compound, space group, system, theory, remark, stretching force constant between Sc and Si (the nearest Si among the neighbors of Sc and of its starting site) [eV/Å²], stretching force constant between Sc and Si (the 2nd nearest Si among the neighbors of Sc and of its starting site) [eV/Å²], stretching force constant between Sc and Si (the 3rd to 4th nearest Si among the neighbors of Sc and of its starting site) [eV/Å²]
diamond cubic Si, Fd-3m, "Sc on Si's site, charge +1, Sc relaxed off the site", r²SCAN, "rough, as its electronic state depends on the k-points; rough, as an atom is too loosely held to be harmonic; sensitive to a small gap between the defect's levels", 6.3, 5.1, 5.2